Q: What does rev-vdW-DF2 with HSE06 band edges give for a Ru-for-In substitution (Ru_In) in tetragonal AlInP2 (space group No. 115) (chemical potentials referenced to the elemental phases) (remark: not checked against measurements)?
A: The defect formation energy at mid-gap is 1.75 eV and the preferred defect charge q with the electron chemical potential at mid-gap is 0.00 e.

Task: estimate the HSE06 result for H on O's site in MgZnO2 (space group Pmc21) (an ordered alloy, on the 2a site with 2 Mg + 2 Zn neighbours at a mean 1.98 Å, with the pure elements as reservoirs) (remark: not checked against measurements).
Answer: defect formation energy at mid-gap 3.32 eV, preferred defect charge q with the electron chemical potential at mid-gap 1 e and formation energy E_f of the defect with charge +1 for a Fermi level at the top of the valence band 1.39 eV

Q: What does HSE06 give for a W-for-In substitution (W_In) in cubic Al3InP4 (space group No. 215) (ordered compound, μi set to the pure elements) (remark: a hybrid suits this metal reservoir poorly; not checked against measurements)?
A: The defect formation energy at mid-gap is 2.83 eV, the preferred defect charge q with the electron chemical potential at mid-gap is 1 e, the formation energy E_f of the defect with charge +2 for a Fermi level at the top of the valence band is 1.62 eV, the formation energy E_f of the defect with charge +1 for a Fermi level at the top of the valence band is 1.63 eV, the formation energy E_f of the defect with charge 0 for a Fermi level at the top of the valence band is 3.18 eV and the formation energy E_f of the defect with charge -1 for a Fermi level at the top of the valence band is 5.21 eV.

Task: estimate the HSE06 result for a Mo-for-Ge substitution (Mo_Ge) in α-quartz GeO2 (chemical potentials referenced to the elemental phases) (remark: a hybrid suits this metal reservoir poorly; not checked against measurements).
Answer: defect formation energy at mid-gap -0.03 eV

Task: estimate the rev-vdW-DF2 with HSE06 band edges result for a N-for-P substitution (N_P) in cubic Al3GaP4 (space group No. 215) (ordered compound, μi set to the pure elements) (remark: not checked against measurements).
Answer: defect formation energy at mid-gap -0.08 eV and preferred defect charge q with the electron chemical potential at mid-gap 0.00 e

Q: What does r2SCAN with HSE06 band edges give for a W-for-C substitution (W_C) in orthorhombic CN4Si2 (space group No. 41) (chemical potentials referenced to the elemental phases) (remark: not converged with the cell's size; not checked against measurements)?
A: The defect formation energy at mid-gap is 3.16 eV and the preferred defect charge q with the electron chemical potential at mid-gap is 0.00 e.

Q: What does HSE06 give for a Pt-for-Al substitution (Pt_Al) in zinc-blende AlP (space group No. 216) (chemical potentials referenced to the elemental phases) (remark: a hybrid suits this metal reservoir poorly; not checked against measurements)?
A: The defect formation energy at mid-gap is 2.60 eV, the preferred defect charge q with the electron chemical potential at mid-gap is 0.00 e, the formation energy E_f of the defect with charge +1 for a Fermi level at the top of the valence band is 1.84 eV, the formation energy E_f of the defect with charge 0 for a Fermi level at the top of the valence band is 2.60 eV, the formation energy E_f of the defect with charge -1 for a Fermi level at the top of the valence band is 3.80 eV and the formation energy E_f of the defect with charge -2 for a Fermi level at the top of the valence band is 5.93 eV.

Task: estimate the HSE06 result for interstitial Au in rhombohedral LaAlO3 (space group R-3c) (with the pure elements as reservoirs) (remark: a lower state may be missing; not checked against measurements).
Answer: defect formation energy at mid-gap 9.35 eV, preferred defect charge q with the electron chemical potential at mid-gap 1 e, formation energy E_f of the defect with charge +3 for a Fermi level at the top of the valence band 2.54 eV, formation energy E_f of the defect with charge +2 for a Fermi level at the top of the valence band 4.51 eV and formation energy E_f of the defect with charge +1 for a Fermi level at the top of the valence band 6.61 eV

Q: What does r2SCAN with HSE06 band edges give for Pt in an interstitial position (Pt_i) in LiNbO3-type LiO3Ta (chemical potentials referenced to the elemental phases) (remark: a lower state may be missing; an unsure finite-size correction; the guest may have taken a host atom's site; not checked against measurements)?
A: The defect formation energy at mid-gap is 2.75 eV and the preferred defect charge q with the electron chemical potential at mid-gap is 4 e.

Task: estimate the r2SCAN with HSE06 band edges result for Mo in an interstitial position (Mo_i) in cubic Al3As4In (space group No. 215) (ordered compound, μi set to the pure elements) (remark: a lower state may be missing; not checked against measurements).
Answer: defect formation energy at mid-gap 3.36 eV and preferred defect charge q with the electron chemical potential at mid-gap 0.00 e

Task: estimate the HSE06 result for interstitial K in Al4Sb3As (space group P-43m) (an ordered alloy, with the pure elements as reservoirs) (remark: a lower state may be missing; not checked against measurements).
Answer: defect formation energy at mid-gap 1.45 eV, preferred defect charge q with the electron chemical potential at mid-gap 1 e and formation energy E_f of the defect with charge +1 for a Fermi level at the top of the valence band 0.73 eV

Q: What does r2SCAN+rVV10 with HSE06 band edges give for a Li-for-In substitution (Li_In) in cubic AlAs4In3 (space group No. 215) (ordered compound, μi set to the pure elements) (remark: not checked against measurements)?
A: The defect formation energy at mid-gap is 1.07 eV and the preferred defect charge q with the electron chemical potential at mid-gap is -2 e.